HSE06 on r2SCAN+rVV10 geometries gives a free-standing (001) film of 4 cation layers cut from tetragonal (P42/nmc) HfO2 (indexed on a 3.6 × 3.6 × 5.2 Å cell, bare) (remark: not checked against measurements; it may have no barrier to the lower form; only metastable; the k-mesh can miss a band edge) an electron affinity from the bulk CBM, averaged over both surfaces of 2.67 eV.
optB88-vdW//rev-vdW-DF2 gives the reaction AlH2(N(CH3)2)* → AlH2* + N(CH3)2* on Al/Ni-terminated NiAl(110) (remark: this method puts whole depositions too far uphill) an energy of reaction with all species adsorbed separately of 0.87 eV.
LAK on r2SCAN geometries predicts that an H atom (neighbours In at 1.80 Å (which has 5 O), Zn at 1.94 Å (4 O), Zn at 2.12 Å (4 O); nearest O at 2.17 and 2.44 Å) at interstitial H (charge -1; as H on metal; nearest metals In at 1.8 Å, Zn at 1.9 Å, Zn at 2.1 Å, Zn at 2.3 Å and In at 3.2 Å) in amorphous InGaZnO4 (cooled at 3 K/ps) (remark: such values missed their lab check, which had only other elements; a learned potential made the glass; usually not the lowest form at this charge; includes a lasting rearrangement of the glass; the sign means little, as η is near 1) has a nuclear quadrupole coupling constant C_Q of ²H of 0.036 MHz and an electric-field-gradient (EFG) asymmetry η of 0.86.
rev-vdW-DF2 gives Pb substitutional at the Se site of freestanding single-layer 2H-WSe2 (remark: such values missed their lab check) an ε(-/2-) − Ev of 2.06 eV, an Ec − ε(-/2-) of -0.46 eV and a (-1/-2) transition level referenced to vacuum of -3.26 eV.
r2SCAN+rVV10 with PBEsol's Born charges and ε∞ predicts that perovskite-type SrTiO3 in which zirconium replaces 1 of the titanium atoms in 4 formula units ((111) film at 0% biaxial strain, space group P1, pseudocubic axes a ≤ b ≤ c, single domain at 0 K and fixed strain) (remark: this method missed its lab check; for one orientation of the dopants; seems to include a switch that may be irreversible; the cell is polar, so this may be a frozen ferroelectric's response; omits the quantum motion that keeps real SrTiO3 non-polar) has a large-signal out-of-plane permittivity over ±1 MV/cm of 164, an out-of-plane ΔP at 1 MV/cm (stiffer polarity) of 6.35 μC cm⁻² and a stored energy density U (E = 1 MV/cm, out of plane, stiffer polarity) of 3.02 J/cm³.
HSE06 predicts that an O atom (bonded to 1 Si at 1.65 Å and 2 Hf at 2.11 to 2.37 Å; 1.6 Å from the defect's centre; 0.1 Å into the amorphous SiO2 from the interface) at an O vacancy with added 2 H (charge +2; 0.1 Å into the monoclinic HfO2 from the interface) in a stack of layer of (001)-oriented m-HfO2 with an amorphous SiO2 underlayer (remark: one small model of the interface) has a ground-state O partial charge from intrinsic atomic orbitals of -0.88 e.
r2SCAN predicts that an H atom (neighbours Zn at 1.62 Å (which has 4 O), Ga at 1.88 Å (3 O); nearest O at 2.55 and 2.61 Å) at an O vacancy holding one H (charge -1; as H on metal; the missing O was bonded to 2 Ga and 1 Zn; nearest metals Ga at 1.8 Å, Zn at 2.0 Å, Ga at 2.4 Å, Zn at 2.5 Å and Zn at 3.1 Å) in a-In–Ga–Zn–O with cation ratio In:Ga:Zn = 1:3:6 (remark: such values missed their lab check, which had only other elements; a learned potential made the glass; it may ionize in a larger cell; metals trap two of the electrons, and in HSE06 such forms are almost never as stable as charge +1) has a nuclear quadrupole coupling constant C_Q of ²H of 0.077 MHz and an electric-field-gradient (EFG) asymmetry η of 0.07.
LDA predicts that R-type (parallel) bilayer InSe with the stacking sequence AbbA BccB (sites labeled bottom to top, uppercase for anions and lowercase for cations) (remark: not checked against measurements) has a VBM relative to the vacuum level above of -5.798 eV and a CB edge position vs. top vacuum level of -4.731 eV.
B2GP-PLYP-D3(BJ)//ωB97X-D3(BJ) gives the gas-phase dissociative ionization e⁻ + GaH3(PH3) → GaH3⁺ (as loosely held pieces) + PH3 + 2 e⁻ (remark: not checked against measurements) a thermodynamic threshold (T = 0 K) of 10.65 eV.
r2SCAN + spin-orbit coupling gives orthorhombic intermetallic CaMgPb [#62] (geometry optimized at the r²SCAN level, axis convention b < a < c) (remark: its Fermi surface is small, so slight doping could change this greatly) an areal ballistic conductance for transport normal to the (111) plane of 0.0478 ×10¹⁵ S/m².
scalar-relativistic r2SCAN predicts that an isolated neutral Cu–Cd atom pair (lowest-energy state found, μ > 0 for Cd(δ+) polarity) has a dipole moment at R = 2.2 Å of 0.60 D and a dipole moment at R = 2.4 Å of 0.72 D.
r2SCAN+rVV10 predicts that a gain peak (mostly the antisymmetric C-H stretch of CH3 bonded to Si) in the infrared difference spectrum (after less before, reacting groups only, field normal to the surface, 20 cm-1 line width) of the step SiH3CH3(g) → SiH2CH3* + H* (at neighbouring atoms of two dimers in one row (bare Si and bare Ge)) on clean Si(001)-2×1 (2.4 nm² cell) (remark: the product may have lower forms) has a ν̃_harm of 3103 cm-1.
r2SCAN+rVV10 predicts that the reaction Mo(cht)(CO)3 → Mo(cht)(CO)2* + CO (Mo(cht)(CO)3 = tricarbonyl(cycloheptatriene)molybdenum) on methylated amorphous SiO2 (a model of SiOCH), with 2.8 Si-CH3 and 1.4 OH per nm² (1.45 nm² cell) (remark: not checked against measurements; one patch of a glass that a learned potential made; the slab may have a lower form) has a reaction energy from the separated reactants to the adsorbed products of 0.80 eV, a reaction energy to the fully separated products, referenced to the separated reactants of 0.99 eV and an E_des of the gaseous product of 0.19 eV.
optB88-vdW//r2SCAN+rVV10 gives the reaction [C2F3O2]* + Ru(tmm)(CO)3 → [C2F3O2]Ru(tmm)(CO)2* + CO (Ru(tmm)(CO)3 = tricarbonyl(trimethylenemethane)ruthenium) at a full inhibitor layer of CF3COOH (bound by CF3COOH → C2O2F3* + ½ H2; 6.3 per nm²) on bare (0001) face of ruthenium (A = 1.57 nm² per cell) (remark: not checked against measurements) a reaction energy from the separated reactants to the adsorbed products of 2.05 eV and a reaction energy to the fully separated products, referenced to the separated reactants of 2.23 eV.
ωB97M-V//ωB97X-D3(BJ) predicts that the gas-phase dissociative electron attachment e⁻ + AlMe(O2CH) → Al(O2CH) + CH3⁻ (remark: not checked against measurements) has a thermodynamic threshold (T = 0 K) of 1.64 eV.
r2SCAN gives the C_i-H_i complex in 4H-SiC (4H polytype, charge 0, Cs symmetry, local vibrational mode: the highest of 7, mainly a stretch of C-H) an anharmonic fundamental frequency in the independent-mode approximation of 2759 cm-1, a ν_anh(0→2) of 5358 cm-1, an anharmonic fundamental ν01 after H → D isotopic substitution of 2050 cm-1, an anharmonicity-corrected H/D isotopic wavenumber ratio of 1.346 and a relative anharmonic correction to the harmonic frequency of -5.5 %.
ωB97X-D3(BJ) gives gaseous SbH3 (name: antimony trihydride) an antimony–hydrogen distance (centre to ligand) of 1.700 Å and an angle subtended at Sb by two H atoms of 92 degrees.
scalar-relativistic MP2 predicts that an isolated neutral Fe–Tl atom pair (lowest state found, classical two-body scattering using the repulsive portion of V(R), COM collision energy) (remark: not checked against measurements; less sure, as one determinant describes the pair poorly) has a diffusion cross section at 100 eV of 4.76 Å² and a diffusion cross section at 300 eV of 2.96 Å².
r2SCAN gives an O atom (bonded to 3 In and 1 Zn; 3.02 Å from the defect) at interstitial H (charge +1; as a hydroxyl; nearest metals Zn at 2.4 Å, Zn at 2.5 Å, In at 2.6 Å, In at 2.7 Å and In at 2.9 Å) in amorphous indium-zinc oxide (2:1 In:Zn) (remark: not checked against measurements; a learned potential made the glass; without the cell's charged background, about 0.2 eV higher per unit of positive charge; with the core hole its sign may differ) a ΔEB(O 1s, initial state) with respect to the pristine-film O average of -0.04 eV and an initial-state O 1s core-level binding energy shift relative to the same atom in the defect-free structure of 0.07 eV.
rev-vdW-DF2 gives the reaction Mo(N(CH3)2)4* → Mo(CH3NCH2)(N(CH3)2)3* + H* on Mo(110) precovered with 1.7 N(CH3)2 per nm² (in-plane cell area 1.75 nm²) a d(C–H) at the transition state for the bond being cleaved of 1.47 Å, a transition-state imaginary-mode wavenumber with immobile slab atoms, sign dropped of 1153 cm-1, a transition-state net Bader charge of the adsorbate of -1.29 e and a ZPE difference between transition state and initial state of -0.19 eV.
rev-vdW-DF2 gives SiF4 on an otherwise clean W(110) surface (coverage 0.88 per nm², reacted: split into SiF3 (on W) and F (on W), 1 Si-F bond opened) (remark: the same calculation in r2SCAN+rVV10 missed its lab check; other products may be lower) a reactive adsorption energy relative to the gas-phase molecule (negative = exothermic) of -1.05 eV.
r2SCAN-D4//ωB97X-D3(BJ) gives the gas-phase dissociative ionization e⁻ + SiI(OMe)2 → Si(OMe)2 + I⁺ + 2 e⁻ (remark: not checked against measurements) a thermodynamic threshold (T = 0 K) of 12.01 eV.
r2SCAN predicts that an In atom (bonded to 5 O; 3.85 Å from the defect) at interstitial H (charge +1; as a hydroxyl; nearest metals Ga at 2.5 Å, Ga at 2.6 Å, In at 2.9 Å, In at 3.3 Å and Zn at 3.5 Å) in a-In–Ga–Zn–O with cation ratio In:Ga:Zn = 1:3:2 (remark: not checked against measurements; a learned potential made the glass; without the cell's charged background, about 0.2 eV higher per unit of positive charge; with the core hole its sign may differ) has a ΔEB(In 1s, initial state) with respect to the pristine-film In average of 0.37 eV and an initial-state In 1s core-level binding energy shift relative to the same atom in the defect-free structure of 0.05 eV.
HSE06 ΔSCF predicts that an O atom (bonded to 1 Al at 1.74 Å and 2 In at 2.09 to 2.14 Å; 2.3 Å into the amorphous InGaZn4O7 from the interface) in a stack of amorphous InGaZn4O7 capped with amorphous Al2O3 (remark: atoms' shifts narrowly missed their lab check; one small model of the interface) has a core-level shift (CLS) of O 1s from its mean binding energy at interior sites of the amorphous InGaZn4O7 of 0.01 eV.